With PET-OMAD-S (machine-learned potential), we obtain for dimanganese boride (space group I4/mcm) a stiffness matrix element C44 of 196.3 GPa, a ν_VRH of 0.268, a vL (polycrystal) of 8.200 km s⁻¹, an aggregate shear-wave velocity VS of 4.620 km s⁻¹ and a Debye temperature ΘD from the average sound velocity of 749.9 K. When Mn2B (phase not stated) is measured, the Debye temperature is 320 K (calorimetric, low-temperature specific heat).
Calculations on HfTa2C3 (space group I4/mmm) with PET-OMAD-S (machine-learned potential) yield a stiffness matrix element C44 of 119.9 GPa, a ν_VRH of 0.257, a vL (polycrystal) of 5.943 km s⁻¹, an aggregate shear-wave velocity VS of 3.400 km s⁻¹ and a Debye temperature ΘD from the average sound velocity of 501.1 K.